Simulation summary

rhombohedral perovskite lanthanum aluminium oxide, V_O defect, in its lowest form at each charge; DFT-r2SCAN (remark: rough, as the host's stress is far from linear; not checked against measurements); relaxation volume in charge state 0 -1.3 Å³; rate of change of formation energy with (001) in-plane biaxial tensile strain at charge 0 39 meV/%; rate of change of the formation energy with uniaxial-stress tensile strain along [100], q = 0, lowest value over orientations -33 meV/%; maximum ∂E_form/∂ε over orientations, uniaxial tension along [100] with lateral relaxation, charge state 0 30 meV/%
tantalum(III) nitride (Fm-3m), randomly distributed Al_Ta substitutional defects, 5.8 per 100 lattice sites, or 12% of the Ta sites; r2SCAN on PBEsol geometries (remark: the perfect host distorts too); rough proportion of the projected density of states (PDOS) at the Fermi energy due to tantalum 86 %; rough proportion of the projected density of states (PDOS) at the Fermi energy due to nitrogen 13 %; rough proportion of the projected density of states (PDOS) at the Fermi energy due to aluminum 0.0 %
NaCl-type ZnO with Be substituting 25% of the cations, stress-free, one quasi-random Zn36Be12O48 cell; r2SCAN+rVV10 (remark: this method missed its lab check); energy referenced to the wurtzite polymorph 326.0 meV per formula unit
clean (110) facet of Mo, bis(acetylacetonato)dioxomolybdenum adsorbed on a full inhibitor layer of bis(dimethylamino)dimethylsilane (bound by SiMe2(NMe2)2 → SiC6H17N2* + ½ H2; 2.0 per nm²), less one molecule per cell,, 1.54 nm² cell; rev-vdW-DF2//r2SCAN+rVV10 (remark: not checked against measurements); adsorption energy for molecular (undissociated) adsorption, negative if favorable -5.04 eV